First-principles data

We ran r²SCAN on In in dilute solid solution in Hf₄C₃N in No. 166 and found that its solution energy of In on the Hf site is 2.85 eV, its enthalpy of solution of In substituting for Hf at the solubility limit is 2.85 eV and its ΔV per In-for-Hf substitution is 2.8 Å3.